Simulation summary

r²SCAN+rVV10 run on non-crystalline Al2O3 with 7.2 surface OH groups per square nanometer, reaction [C2H5S2]* + MoCl5 → Cl* + [C2H5S2]MoCl4 at a full inhibitor layer of 1,2-ethanedithiol (bound by ethanedithiol + OH* → C2H5S2* + H2O; 2.7 per nm²), 1.11 nm² cell (remark: an unconfirmed saddle; one patch of a glass that a learned potential made; the slab has a lower form) finished: Bader charge of the reacting Al atom at the transition state = 2.54 e, Bader charge of the reacting S atom at the transition state = -0.57 e, Bader charge of the reacting Mo atom at the transition state = 2.04 e, Bader charge of the reacting Cl atom at the transition state = -0.62 e